According to optB88-vdW//rev-vdW-DF2, SiH2SiH2* → 2 SiH2* on Si-terminated NbSi2(10-12) (remark: the same calculation in rev-vdW-DF2 missed its lab check; an adsorbate has partly split) has a barrier height from the adsorbed reactant to the transition state of 0.31 eV.
According to transition-state theory on optB88-vdW//r²SCAN+rVV10, bis(ethylcyclopentadienyl)ruthenium adsorbed on a full inhibitor layer of butanal (bound by butanal → C4H7O* + ½ H2; 5.9 per nm²) on clean Mo(110) surface (at a gas pressure of 10 Pa, in a 1.54 nm² simulation cell) (remark: not checked against measurements; with estimated vibrations) has a log10(θ) at adsorption-desorption equilibrium for the intact molecule, 250 °C, reactions ignored of -7.7.
At the HSE06-D3(BJ)//r²SCAN+rVV10 level, H2 adsorbed on Si(100)-(2×1), with one H on each dimer atom, carrying the product of Mo(CO)6 → Mo(CO)5* + CO (A = 1.18 nm² per cell) (remark: not checked against measurements) shows a molecular E_ads, negative for exothermic adsorption of -0.09 eV.
According to ωB97M-V//ωB97X-D3(BJ), the reactant complex of the gas-phase ligand exchange IrCl(CO)3 + AlH3 → IrH(CO)3 + AlH2Cl (singlet) (remark: not checked against measurements) has an enthalpy relative to the separated reactants at 298 K of -48.4 kJ mol⁻¹.
At the PBEsol level, Pt in Fm-3m (in shear on (110) along [001], other stresses relaxed) (remark: not checked against measurements; sensitive to the electronic smearing; in r2SCAN an instability sets in before the peak) shows an engineering shear strain γm corresponding to the stress maximum of 17.5 %.
According to RPBE on r²SCAN geometries, a Cu interstitial defect in CoSi2 in Fm-3m (remark: not checked against measurements; a lower, disordered structure isn't counted; it pushes an atom of Co off its site) has a dissolution energy of Cu, referenced to bulk Cu of 0.73 eV.
At the r²SCAN+rVV10 level, Y-substituted wurtzite AlN (33.3% cation-site substitution) ((0001) growth plane, -1% biaxial strain, one quasi-random Al32Y16N48 simulation cell, free of domain walls) (remark: not checked against measurements) shows a piezoelectric tensor component e33 of 1.91 C/m², a piezoelectric tensor component e31 of -0.88 C/m², a piezoelectric tensor component e15 of -0.53 C/m² and an effective thin-film piezoelectric coefficient e31,f of -1.89 C/m².
At the PBEsol level, Ga2O3 in C2/m (β-gallia-type structure, axes b < c < a, β = 104°, in shear on (100) along [001], other stresses relaxed) shows a shear component of the Cauchy stress at an imposed shear strain of 1.4% of 1.04 GPa, a shear component of the Cauchy stress at an imposed shear strain of 3.5% of 2.63 GPa, a shear component of the Cauchy stress at an imposed shear strain of 7% of 5.31 GPa, a shear component of the Cauchy stress at an imposed shear strain of 10.5% of 7.99 GPa, a shear component of the Cauchy stress at an imposed shear strain of 14% of 10.6 GPa and a shear component of the Cauchy stress at an imposed shear strain of 17.5% of 13.0 GPa.
At the ωB97M-V//ωB97X-D3(BJ) level, gaseous InMe3(SMe2) (name: (dimethyl sulfide)trimethylindium) (remark: not checked against measurements; the ion is at best metastable) shows a vertical detachment energy of the anion (weakly bound fragments) of 1.13 eV.
At the r2SCAN level, substitutional hydrogen on an oxygen site, H_O, in amorphous indium gallium zinc oxide (In:Ga:Zn = 2:1:3) (-1 charge state, H coordinated to one Zn (1.61 Å) and two In (2.11, 2.33 Å), nearest O 2.73 Å from H) (remark: a learned potential made the glass; this method's wavenumbers just missed their lab check) shows an ω_max of H (harmonic) of 1578 cm^-1 and a net atomic charge of H from Bader analysis of -0.48 e.
According to ωB97M-V/C-PCM//B3LYP-D4, the aqueous cleavage of the Si-H bond of Si(OSiH3)3-H (a cluster model of silicon's native oxide) by HF2⁻ (3 further explicit waters, etchant at 1 mol/L, associative path) (remark: this method missed its lab check; in ωB97M-V/SMD it lies below a neighboring minimum, so is no barrier from that side) has a ΔG_TS2 relative to the free reactants (Si-O breaking, T = 25 °C) of 64.7 kJ mol⁻¹.
At the r²SCAN+rVV10 level, zinc blende AlN with B on 20.8% of the cation sites (stress-free, one quasi-random Al38B10N48 cell) shows an average QTAIM atomic charge of Al of 2.49 e, an average QTAIM atomic charge of B of 2.18 e and an average QTAIM atomic charge of N of -2.43 e.
At the HSE06 band edges on the r²SCAN+rVV10 line-up level, a hexagonal wurtzite GaN(0001) slab between the Ta-terminated (111) surfaces of two TaN electrodes shorted together (8 cation layers thick, rock-salt TaN strained to match the film, single domain) (remark: this method missed its lab check; an interface reacted; a band edge is near the Fermi level in r2SCAN+rVV10, so carriers may spill into the film; in GaN, electron barriers came out too high and hole barriers too low) shows an electron barrier Φe at the interface with negative bound polarization charge of 0.91 eV, an n-type Schottky barrier with polarisation pointing towards the interface of 0.49 eV, an EF − EV at the interface that the polarisation points away from of 2.37 eV and a hole injection barrier at the electrode to which the polarization points of 2.79 eV.
At the r²SCAN molecular dynamics level, a recoiling C atom in SiC in F-43m (bonded to 4 Si, 184-atom cell at 0 K, kicked along [-0.08 -1 -0.75], 33° from pointing at a bonded neighbour, on a line that passes 0.5 Å from the C atom 3.0 Å ahead, one trajectory after a recoil of 35.7 eV) shows a final number of carbon vacancies (V_C) of 1, a final number of silicon vacancies (V_Si) of 0.00, a final N_int + N_off-site + N_antisite of 2, a like-atom replacement count of 0.00 and a final distance of the primary recoil atom from its original lattice site of 4.8 Å.
According to ωB97M-V without VV10//ωB97X-D3(BJ), gaseous IrMeF2 (name: difluoro(methyl)iridium) (remark: not checked against measurements) has a static isotropic electronic polarizability α_iso of 7.69 Å^3.
At the r2SCAN level, an H atom (of a hydroxyl; nearest O at 0.985 and 1.86 Å; its O has Zn at 2.02 Å (which has 4 O), In at 2.24 Å (5 O)) at interstitial H (charge -1; as a hydroxyl; nearest metals Zn at 2.4 Å, Zn at 2.4 Å, Zn at 2.6 Å, In at 2.6 Å and In at 2.7 Å) in non-crystalline In–Ga–Zn oxide with [In]:[Ga]:[Zn] = 3:1:2 (remark: such values missed their lab check, which had only other elements; a learned potential made the glass; it may ionize in a larger cell; metals trap two of the electrons, and in HSE06 such forms are almost never as stable as charge +1) shows a C_Q(²H) of 0.240 MHz and a quadrupolar asymmetry parameter ηQ of 0.04.
According to PBEsol, Mo2 cluster adsorbed on clean RuO2(110) (most stable horizontal arrangement) (remark: the slab's magnetism may be an artefact) has a d_min(Mo-Mo) in the cluster of 2.46 Å, a shortest distance to a surface O atom of 1.82 Å, a Q_Bader of the cluster of 2.01 e, a Σm_Hirshfeld over the cluster atoms (spin only) of 0.0 Bohr magnetons and an adhesion energy from a single-point free-cluster reference at the supported geometry (positive if bound) of 8.31 eV.
According to PBEsol on HSE06 geometries, the model's 7 O atoms bonded to three Zn and one Ga in the amorphous InGaZn4O7 in a stack of a-HfO2 on a-InGaZn4O7 (remark: atoms' shifts narrowly missed their lab check; one small model of the interface) has an average initial-state O 1s core-level shift relative to the mean binding energy inside the amorphous InGaZn4O7 of 0.12 eV, a minimum O 1s binding-energy shift in the initial-state approximation, referenced to the mean line inside the amorphous InGaZn4O7 layer of -0.26 eV and a highest initial-state O 1s binding energy shift with respect to the average inside the a-InGaZn4O7 of 0.30 eV.
At the transition-state theory on CCSD(T)//PBE0-D3(BJ) level, the gas-phase reaction Al(NHMe)3 → AlH(NHMe)2 + HN=CH2 (remark: not checked against measurements) shows a base-10 logarithm of the high-pressure limiting rate constant (in s⁻¹) at 200 °C of -8.7, a base-10 logarithm of the high-pressure limiting rate constant (in s⁻¹) at 300 °C of -4.8 and a base-10 logarithm of the high-pressure limiting rate constant (in s⁻¹) at 400 °C of -2.2.
According to DD-PBE0 on HSE06 geometries, the vacancy–H complex (v_O–H_i) in monoclinic O2Zr (q = -2, S = 1/2, 4-fold coordinated O site with a mean Zr–O distance of 2.21 Å, approximate C1 symmetry) has a net unpaired spin on all hydrogen atoms combined of 0.02 electrons, a net unpaired spin on all oxygen atoms combined of 0.26 electrons and a net unpaired spin on all zirconium atoms combined of 0.72 electrons.
According to r²SCAN+rVV10, the reaction CCTBA → C12H9Co2O6* + H* (by C-H scission; CCTBA = dicobalt hexacarbonyl tert-butylacetylene) on clean Ru(0001) surface (A = 1.01 nm² per cell) has a dTS(C–H) of the bond cleaved in the reaction of 1.61 Å, a lower bound on the imaginary frequency of the transition state of 822 cm^-1 and a zero-point energy difference between the transition state and the separated reactants of -0.26 eV.
At the a collision-limit estimate on ωB97M-V//PBE0-D3(BJ) level, the gas-phase reaction [GeCl2]2 → 2 GeCl2 (remark: not checked against measurements) shows a log10 of the upper-bound first-order rate constant (s⁻¹) in the high-pressure limit at 200 °C of 10.2, a log10 of the upper-bound first-order rate constant (s⁻¹) in the high-pressure limit at 300 °C of 11.6 and a log10 of the upper-bound first-order rate constant (s⁻¹) in the high-pressure limit at 400 °C of 12.5.
According to optB88-vdW//rev-vdW-DF2, the breakdown of surface-bound Al(CH3CH(CH3)O)I2 into AlI2 and CH3CH(CH3)O adsorbates on the aluminum-terminated (110) face of γ-phase TiAl (remark: the same calculation in rev-vdW-DF2 missed its lab check) has a barrier height from the adsorbed reactant to the transition state of 0.80 eV and a transition-state energy referenced to the vapor-phase reactant of -2.08 eV.
According to LAK ΔSCF on r²SCAN geometries, the mean line of the regular Ta atoms inside the electrode in a stack of monoclinic HfO2(001) between TaC(001) electrodes (remark: one small model of the interface) has a Ta 4f XPS binding energy difference (solid vs. Fermi level minus gas-phase TaF5 vs. vacuum level) of -11.84 eV.
At the DD-r²SCAN level, Au at the Hf position in monoclinic HfO2 (μ_tot(q = -4) = 1 μB, μ_tot(q = -5) = 0 μB) (remark: it has rearranged away from the named sites; one charge is never the lowest (negative U); an unsure charge correction; the host also self-traps holes; such barriers missed their lab check, and real ones can be far lower) shows a non-radiative hole-capture barrier by Marcus theory, starting from charge state -5 of 2.10 eV.
At the r2SCAN level, a Zn atom (neighbours O at 1.98, 2.03, 2.07, 2.13 and 2.25 Å; nearest metal Ga at 3.02 Å; 2.31 Å from the defect) at interstitial H (charge 0; as H on metal; nearest metals Zn at 1.8 Å, Zn at 2.3 Å, In at 3.2 Å, Ga at 3.2 Å and In at 3.3 Å) in amorphous InGaZnO4 (remark: a learned potential made the glass; the structure isn't a minimum in HSE06; the isotropic part lacks core polarization; this form is never the stable one in HSE06) shows a ⁶⁷Zn isotropic hyperfine parameter A_iso of -13.6 MHz, a smallest-magnitude ⁶⁷Zn A-tensor principal component of -10.1 MHz, an intermediate-magnitude principal value of the ⁶⁷Zn hyperfine tensor of -14.9 MHz and a principal value of A(⁶⁷Zn) with the largest magnitude of -15.8 MHz.
At the ωB97X-D3(BJ) level, gaseous MoCl5(OMe2) (name: pentachloro(dimethyl ether)molybdenum) shows a Mo partial atomic charge (Hirshfeld) of 0.66 e, a least positive Hirshfeld partial charge among the chlorine atoms of -0.21 e, a max. Hirshfeld charge on one Cl atom of -0.12 e, a Hirshfeld charge on the dimethyl ether ligand of 0.17 e, a Hirshfeld atomic spin population of molybdenum of 0.79 and a lowest Hirshfeld spin population on a single Cl atom of -0.01.
According to r2SCAN, Sc/Nb co-substituted Pca2₁ HfO2 (Sc on 12.5% of cation sites, Nb on 12.5% of cation sites) (no applied stress, one SQS realization with cell contents Hf24Sc4Nb4O64) (remark: not checked against measurements) has an average high-frequency dielectric constant ε∞ of 4.94.
According to r²SCAN+rVV10, the reaction Bi (adatom) + As (top layer) → Bi (top layer) + As (adatom) (an adatom's exchange into the top layer) on clean (110)-oriented AlAs surface (A = 1.36 nm² per surface cell) has a ΔE_ZPE of activation of -0.01 eV and a change in zero-point energy on reaction of -0.01 eV.
According to HSE06 on r²SCAN+rVV10 geometries, gadolinium-doped Hf0.5Zr0.5O2, monoclinic P21/c polymorph, 6.25% cation-site substitution, 1.56% of O sites vacant as compensation (polar-phase (001) in-plane lattice, ε∥ = -3%, this phase in its lowest-energy epitaxial orientation, single quasirandom Hf15Zr15Gd2O63 supercell) (remark: not checked against measurements) has a relative energy with respect to the ferroelectric Pca2_1 film of -32.4 meV per formula unit.
According to HSE06-D3(BJ)//r²SCAN+rVV10, the etch step *OH + *OH → *O + H2O(g) (H2O forming from OH and a neighbouring OH; once the site has reacted with 2 HBr) on pristine α-Al2O3(0001) (simulation cell of 1.37 nm²) (remark: not checked against measurements; the initial surface may have a lower form; the product is barely a minimum) has a reaction energy (to the adsorbed products, before desorption) of 1.48 eV.
According to rev-vdW-DF2, the band of the antisymmetric Hf-Cl stretch of Cl bonded to Hf (2 modes per cell) at the reacting site after the step O-H* + HfCl4 → O-HfCl3* + HCl on dried a-SiO2 surface (strained, exposed Si, 1.4 free OH nm⁻²) (in-plane cell area of 1.5 nm²) (remark: one small patch, and a learned potential made the glass; the product may have lower forms) has an average length of the bonds undergoing the stretching vibration of 2.320 Å.